amorphous phase of InGaZnO₄ (270 K/ps quench), O atom (bonded to 3 In and 1 Ga; 2.78 Å from the defect) at interstitial H (charge -1; as H on metal; nearest metals Zn at 1.7 Å, In at 1.9 Å, Zn at 2.6 Å, Ga at 2.8 Å and Ga at 3.0 Å) by r2SCAN (remark: such values missed their lab check; a learned potential made the glass; usually not the lowest form at this charge) → oxygen-17 quadrupolar coupling C_Q -2.87 MHz, quadrupolar asymmetry parameter ηQ 0.43